Calculated properties

We ran PBEsol on HSE06 geometries on the Si<sub>Ga</sub>-Li<sub>Ga</sub> complex in wurtzite GaN (P6<sub>3</sub>mc) (charge 0, spin 1/2, about Cs symmetry, nucleus: N with 4 Ga at 1.95 Å, 3.0 Å from the atom with the most spin) and found that its isotropic ¹⁴N hyperfine coupling a is 2.70 MHz, its axial ¹⁴N hyperfine coupling b (A∥ = a + 2b) is 2.75 MHz, its quadrupole coupling eQVzz/h of ¹⁴N is 0.28 MHz and its net spin on the atom (in its Voronoi cell) is 0.051 electrons.
When the Ca<sub>Al</sub>-Ca<sub>Al</sub> complex in w-AlN (charge 0, spin 1, about C1 symmetry, nucleus: N with 3 Al at 1.90 to 1.95 Å and 1 Ca at 2.19 Å, 3.4 Å from the atom with the most spin) is calculated with PBEsol on HSE06 geometries, the isotropic ¹⁴N hyperfine coupling a is 7.47 MHz, the axial ¹⁴N hyperfine coupling b (A∥ = a + 2b) is 12.4 MHz, the quadrupole coupling eQVzz/h of ¹⁴N is 3.02 MHz and the net spin on the atom (in its Voronoi cell) is 0.526 electrons.
We ran r²SCAN on HSE06 geometries on the B<sub>N</sub>-Al<sub>B</sub> complex in h-BN (P6<sub>3</sub>/mmc) (at the measured lattice, charge -1, spin 1/2, about Cs symmetry, nucleus: N with 3 B at 1.46 to 1.59 Å and 1 Al at 2.05 Å, 2.86 Å from the atom with the most spin) (remark: in a test radical the isotropic part was over 25% off the all-electron value) and found that its isotropic ¹⁴N hyperfine coupling a is 2.15 MHz and its axial ¹⁴N hyperfine coupling b (A∥ = a + 2b) is 0.37 MHz.
When the Ti<sub>Si</sub>-Mg<sub>Si</sub> complex in β-Si<sub>3</sub>N<sub>4</sub> (charge -1, spin 1/2, about C1 symmetry, nucleus: N with 2 Si at 1.74 Å and 1 Mg at 2.02 Å, with the most spin) is calculated with DD-PBE0 on HSE06 geometries, the isotropic ¹⁴N hyperfine coupling a is 23.1 MHz, the axial ¹⁴N hyperfine coupling b (A∥ = a + 2b) is 36.1 MHz, the quadrupole coupling eQVzz/h of ¹⁴N is 4.98 MHz and the net spin on the atom (in its Voronoi cell) is 0.746 electrons.